DFT results

* [Ni(C2HO4)(H2O)5]⁺ cation in water, octahedral, triplet, ligand bound by 1 carboxyl O, protonated at carboxyl O; ligand, in any protonation state: oxalate: B3LYP-D4/C-PCM with no outer waters Ni–O coordination distance for the bound carboxyl group 2.055 Å, shortest Ni–OH2 bond length 2.077 Å, longest Ni–OH2 bond length 2.097 Å
* aqueous [Ni(C2F3O2)(H2O)5]⁺, octahedral, triplet, ligand bound by 1 carboxyl O; ligand, in any protonation state: trifluoroacetate: B3LYP-D4/C-PCM with no outer waters Ni–O coordination distance for the bound carboxyl group 2.059 Å, shortest Ni–OH2 bond length 2.078 Å, longest Ni–OH2 bond length 2.098 Å
* neutral complex [Ni(C3H2O4)(H2O)4] in water, octahedral, triplet, ligand bound by 2 carboxyl O; ligand, in any protonation state: malonate: B3LYP-D4/C-PCM with no outer waters Ni–O coordination distance for the bound carboxyl group 2.013 Å, shortest Ni–OH2 bond length 2.113 Å, longest Ni–OH2 bond length 2.128 Å
* aqueous [Ni(C7H5O2)(H2O)5]⁺, octahedral, triplet, ligand bound by 1 carboxyl O; ligand, in any protonation state: benzoate: B3LYP-D4/C-PCM with no outer waters Ni–O coordination distance for the bound carboxyl group 2.029 Å, shortest Ni–OH2 bond length 2.077 Å, longest Ni–OH2 bond length 2.107 Å